Computed values

[PBE0-D3(BJ)/SMD//B3LYP-D4 with 12 explicit outer waters] aqueous ionization of [Ca(NO3)(H2O)6]⁺ to [Ca(NO3)(OH)(H2O)4] and H⁺ accompanied by H2O loss, ligand, in any protonation state: nitrate (remark: the same calculation in ωB97M-V/SMD missed its lab check; the method's mean absolute error on like measurements is 2.2 log units; a species may have a lower form): pK_a at 25 °C = 9.9
[r2SCAN-D4/SMD//B3LYP-D4 with 12 explicit outer waters] the aqueous equilibrium [La(HSO4)(H2O)7]²⁺ + H2O ⇌ [La(SO4)(H2O)8]⁺ + H⁺, ligand, in any protonation state: sulfate (remark: the same calculation in ωB97M-V/SMD missed its lab check; the method's mean absolute error on like measurements is 2.6 log units): pK_a at 25 °C = -3.1
[PBE0-D3(BJ)/SMD//B3LYP-D4 with no outer waters and a literature proton hydration energy] aqueous-phase conversion of [Te(C6H5O7)(OH)4]⁻ to [TeO(C6H5O7)(OH)3]²⁻ with release of H⁺, ligand, in any protonation state: citrate (remark: the same calculation in ωB97M-V/SMD missed its lab check; the method's mean absolute error on like measurements is 4.1 log units): pK_a at 25 °C = 5.5
[ωB97M-V/C-PCM//B3LYP-D4 with no outer waters and a literature proton hydration energy] reaction [Zn(C2H7O7P2)(H2O)4]⁺(aq) ⇌ [Zn(C2H6O7P2)(H2O)4](aq) + H⁺(aq), ligand, in any protonation state: 1-hydroxyethane-1,1-diphosphonate (remark: the same calculation in ωB97M-V/SMD missed its lab check): pK_a at 25 °C = -5.2
[PBE0-D3(BJ)/SMD//B3LYP-D4 with 12 explicit outer waters] the aqueous equilibrium [Ce(C6H5O7)(H2O)5]⁺ ⇌ [Ce(C6H5O7)(OH)(H2O)4] + H⁺, ligand, in any protonation state: citrate (remark: the same calculation in ωB97M-V/SMD missed its lab check; the method's mean absolute error on like measurements is 2.2 log units): pK_a at 25 °C = 6.3
[ωB97M-V/SMD//B3LYP-D4 with 12 explicit outer waters] the aqueous equilibrium [Ca(HSO4)(H2O)7]⁺ ⇌ [Ca(SO4)(H2O)7] + H⁺, ligand, in any protonation state: sulfate (remark: this method missed its lab check; the method's mean absolute error on like measurements is 1.6 log units): pK_a at 25 °C = 0.2, standard Gibbs free energy of reaction at 25 °C = 1.1 kJ mol⁻¹
[ωB97M-V/C-PCM//B3LYP-D4 with no outer waters and a literature proton hydration energy] aqueous ionization of [Sn(HSO4)(H2O)4]⁺ to [Sn(SO4)(H2O)3] and H⁺ accompanied by H2O loss, ligand, in any protonation state: sulfate (remark: the same calculation in ωB97M-V/SMD missed its lab check): pK_a at 25 °C = -10.5
[LC-ωPBE-D3(BJ)/SMD//B3LYP-D4 with no outer waters and a literature proton hydration energy] reaction [In(CH2N5)(CH3N5)(OH)(H2O)3]⁺(aq) ⇌ [In(CH2N5)2(OH)(H2O)3](aq) + H⁺(aq), ligand, in any protonation state: 5-aminotetrazolate (remark: the same calculation in ωB97M-V/SMD missed its lab check; the method's mean absolute error on like measurements is 4.1 log units): pK_a at 25 °C = 7.0
[PBE0-D3(BJ)/SMD//B3LYP-D4 with no outer waters and a literature proton hydration energy] reaction [Cr(C5H7O2)(H2O)4]²⁺ ⇌ [Cr(C5H7O2)(OH)(H2O)3]⁺ + H⁺ in aqueous solution, ligand, in any protonation state: acetylacetonate (remark: the same calculation in ωB97M-V/SMD missed its lab check; the method's mean absolute error on like measurements is 4.1 log units): pK_a at 25 °C = 1.9
[PBE0-D3(BJ)/SMD//B3LYP-D4 with no outer waters and a literature proton hydration energy] the aqueous equilibrium [Sb(H3SiO4)(OH)2] + H2O ⇌ [Sb(H2SiO4)(OH)2(H2O)]⁻ + H⁺, ligand, in any protonation state: silicate (remark: the same calculation in ωB97M-V/SMD missed its lab check; the method's mean absolute error on like measurements is 4.1 log units): pK_a at 25 °C = 14.8
[ωB97M-V/C-PCM//B3LYP-D4 with no outer waters and a literature proton hydration energy] reaction [Mn(HSO4)(H2O)5]⁺(aq) ⇌ [Mn(SO4)(H2O)5](aq) + H⁺(aq), ligand, in any protonation state: sulfate (remark: the same calculation in ωB97M-V/SMD missed its lab check): pK_a at 25 °C = -3.9
[PBE0-D3(BJ)/SMD//B3LYP-D4 with no outer waters and a literature proton hydration energy] [Ru(C10H13N2O8)(H2O)] = [Ru(C10H12N2O8)(H2O)]⁻ + H⁺ in aqueous solution, ligand, in any protonation state: ethylenediaminetetraacetate (remark: the same calculation in ωB97M-V/SMD missed its lab check; the method's mean absolute error on like measurements is 4.1 log units): pK_a at 25 °C = 2.8
[PBE0-D3(BJ)/SMD//B3LYP-D4 with 12 explicit outer waters] aqueous ionization of [Sr(C6H5O2)(H2O)7]⁺ to [Sr(C6H4O2)(H2O)6] and H⁺ accompanied by H2O loss, ligand, in any protonation state: catecholate (remark: the same calculation in ωB97M-V/SMD missed its lab check; the method's mean absolute error on like measurements is 2.2 log units): pK_a at 25 °C = 5.8
[DLPNO-CCSD(T)/CBS//B3LYP-D4 plus ωB97M-V/SMD solvation with no outer waters and a literature proton hydration energy] reaction [Ru(HSO4)(H2O)5]⁺(aq) ⇌ [Ru(SO4)(H2O)5](aq) + H⁺(aq), ligand, in any protonation state: sulfate (remark: the same calculation in ωB97M-V/SMD missed its lab check; the method's mean absolute error on like measurements is 4.4 log units; a structure keeps a stray imaginary mode): pK_a at 25 °C = -2.4
[LC-ωPBE-D3(BJ)/SMD//B3LYP-D4 with no outer waters and a literature proton hydration energy] the aqueous equilibrium [CeCl2(H2O)6]²⁺ ⇌ [CeCl2(OH)(H2O)4]⁺ + H2O + H⁺ (remark: the same calculation in ωB97M-V/SMD missed its lab check; the method's mean absolute error on like measurements is 4.1 log units): pK_a at 25 °C = -7.0
[ωB97M-V/SMD//B3LYP-D4 with 12 explicit outer waters plus a DLPNO-CCSD(T) correction found without them] aqueous acid–base equilibrium [TeF(OH)3(H2O)] ⇌ [TeOF(OH)2]⁻ + H⁺ + H2O (remark: the same calculation in ωB97M-V/SMD missed its lab check; the method's mean absolute error on like measurements is 1.9 log units; a species may have a lower form): pK_a at 25 °C = 2.2
[ωB97M-V/SMD//B3LYP-D4 with 12 explicit outer waters] the aqueous equilibrium [TeO(C2O4)(OH)3]⁻ + H2O ⇌ [TeO(C2O4)(OH)4]²⁻ + H⁺, ligand, in any protonation state: oxalate (remark: this method missed its lab check; the method's mean absolute error on like measurements is 1.6 log units): pK_a at 25 °C = 5.2, standard Gibbs free energy of reaction at 25 °C = 29.7 kJ mol⁻¹
[r2SCAN-D4/SMD//B3LYP-D4 with 12 explicit outer waters] the aqueous equilibrium [Co(C10H13N2O8)(H2O)]⁻ ⇌ [Co(C10H12N2O8)(H2O)]²⁻ + H⁺, ligand, in any protonation state: ethylenediaminetetraacetate (remark: the same calculation in ωB97M-V/SMD missed its lab check; the method's mean absolute error on like measurements is 2.6 log units): pK_a at 25 °C = -0.8
[DLPNO-CCSD(T)/CBS//B3LYP-D4 plus ωB97M-V/SMD solvation with no outer waters and a literature proton hydration energy] reaction [Au(C2H4O2)(OH)(H2O)2]²⁺ ⇌ [Au(C2H3O2)(OH)(H2O)2]⁺ + H⁺ in aqueous solution, ligand, in any protonation state: acetate (remark: the same calculation in ωB97M-V/SMD missed its lab check; the method's mean absolute error on like measurements is 4.4 log units): pK_a at 25 °C = -11.4
[r2SCAN-D4/SMD//B3LYP-D4 with no outer waters and a literature proton hydration energy] loss of H⁺ and H2O from [Ti(C6H7O7)(OH)(H2O)3]²⁺ to give [Ti(C6H6O7)(OH)(H2O)2]⁺ in aqueous solution, ligand, in any protonation state: citrate (remark: the same calculation in ωB97M-V/SMD missed its lab check; the method's mean absolute error on like measurements is 4.0 log units): pK_a at 25 °C = -9.7
[PBE0-D3(BJ)/SMD//B3LYP-D4 with no outer waters and a literature proton hydration energy] loss of H⁺ and H2O from [Hf(C4H4O6)(H2O)6]²⁺ to give [Hf(C4H3O6)(H2O)5]⁺ in aqueous solution, ligand, in any protonation state: L-tartrate (remark: the same calculation in ωB97M-V/SMD missed its lab check; the method's mean absolute error on like measurements is 4.1 log units): pK_a at 25 °C = -2.9
[ωB97M-V/SMD//B3LYP-D4 with 12 explicit outer waters plus a DLPNO-CCSD(T) correction found without them] reaction [Hg(C2HO4)(H2O)5]⁺ ⇌ [Hg(C2O4)(H2O)3] + 2 H2O + H⁺ in aqueous solution, ligand, in any protonation state: oxalate (remark: the same calculation in ωB97M-V/SMD missed its lab check; the method's mean absolute error on like measurements is 1.9 log units): pK_a at 25 °C = -2.3